Simulation summary

Nb2O2Br3Cl [P1]; HSE06; theoretical bandgap energy: 1.84 eV
CsClO2 [Cmcm]; r²SCAN+rVV10; E_f: -0.85 eV per atom
TbRh2P2 [P4/nmm]; r2SCAN; calculated density: 8.91 g/cc; energy above the convex hull of competing phases: 49 meV/atom; total DOS at the Fermi energy: 0.44 per eV per atom
LiSi(HF2)F4 [C2/c]; r²SCAN+rVV10; calculated density: 2.39 g/cc; E_coh: 4.56 eV per atom